Simulation summary

| crystal | space group | functional | largest spin moment within a sphere [μB] |
|---|---|---|---|
| monoclinic Re2U2C3 | #12 | r2SCAN meta-GGA | 1.55 |